| Crystal | Symmetry | Functional | Magnetization M [μB/atom] |
|---|---|---|---|
| Pd3Pt3Au2 | C2/m, No. 12 | r2SCAN | 0.07 |